formula	space group	case	functional	surface energy σ [J m⁻²]
In2 N1 P1	No. 156	(112̄0) face, 7.6-Å-thick slab	PET-OMAD-S (machine-learned potential)	0.49